DFT results

Sc2Fe2CoAl (space group C2/m), +2% biaxial strain in the (100) plane by GGA-PBEsol → longest distance from Co to its first shell of neighbours 2.500 Å, strain normal to the (100) plane -2.231 %
CdCoF5 (space group Immm) by HSE → longest distance from Co to its first shell of neighbours 1.958 Å
Cu3Co4Ni5 (space group Pmm2), at 20 GPa by r²SCAN → longest distance from Co to its first shell of neighbours 2.470 Å, change in volume -8.271 %